DFT results

HSE12+SOC run on ZrIr2Zn (Fm-3m), (110) surface, 8.9 Å film finished: calculated band gap = 0.00 eV
hybrid DFT (HSE06) run on HgBaAsF(100) surface (No. 129), film thickness 6.7 Å finished: calculated band gap = 0.67 eV